- Mg2V3S5 [P-3m1]: r²SCAN ρ 3.62 g/cc, signed distance to the hull of all other phases (positive above) 30 meV atom⁻¹, atomisation energy per atom 4.65 eV per atom
- triclinic SnS3 [P1, #1]: r2SCAN+rVV10 ρ 3.63 g/cc, signed distance to the hull of all other phases (positive above) 12 meV atom⁻¹, atomisation energy per atom 3.55 eV per atom